When MgZn<sub>2</sub>O<sub>3</sub> in P6<sub>3</sub>mc, hexagonal is calculated with GGA-PBE, the ΔE relative to the P3m1 ordered structure (33% unlike pairs) is 0.262 meV/atom.

We ran GGA-PBE on CuZn2O3 in P63mc and found that its ΔE relative to the P3m1 ordered structure (33% unlike pairs) is 1.224 meV/atom.

When SnSiGe<sub>2</sub> in P3m1, trigonal (P3m1 order with 17% unlike pairs) is calculated with LAK (remark: doubtful: it includes the strain energy of another functional's geometry), the ΔE relative to the P3m1 ordered structure (33% unlike pairs) is -1.378 meV/atom.

We ran PW91 on Cd<sub>3</sub>SeTe<sub>2</sub> in P3m1, trigonal (P3m1 order with 17% unlike pairs) (remark: doubtful: it includes the strain energy of another functional's geometry) and found that its ΔE relative to the P3m1 ordered structure (33% unlike pairs) is -0.994 meV/atom.

When YLuO<sub>3</sub> in P3m1, trigonal (P3m1 order with 17% unlike pairs) is calculated with HSEsol (remark: doubtful: it includes the strain energy of another functional's geometry), the ΔE relative to the P3m1 ordered structure (33% unlike pairs) is 0.244 meV/atom.

When Ga<sub>2</sub>AlN<sub>3</sub> in P6<sub>3</sub>mc, hexagonal is calculated with WC (remark: doubtful: it includes the strain energy of another functional's geometry), the ΔE relative to the P3m1 ordered structure (33% unlike pairs) is 0.007 meV/atom.

When TaNbC in P3m1, trigonal (P3m1 order with 17% unlike pairs) is calculated with GGA-PBE (remark: doubtful: it includes the strain energy of another functional's geometry), the ΔE relative to the P3m1 ordered structure (33% unlike pairs) is 0.854 meV/atom.

We ran SevenNet-0 (machine-learned potential) on MgHgZnTe<sub>3</sub> in Pm, monoclinic and found that its ΔE relative to the P3m1 ordered structure (33% unlike pairs) is 6.242 meV/atom.